* chlorine-on-oxygen substitutional defect in InGaZnO₄ (amorphous, 270 K/ps cooling): HSE06 (relaxed in HSE06) (remark: a learned potential made the glass; not checked against measurements) standard deviation over sites of the reaction energy of filling the O vacancy (from ½Cl2, charge 0 when empty and +1 when filled, Fermi level at the conduction band minimum) 0.59 eV, standard deviation over sites of the reaction energy of filling the O vacancy (from ½Cl2, charge +2 when empty and +1 when filled, Fermi level at the conduction band minimum) 1.12 eV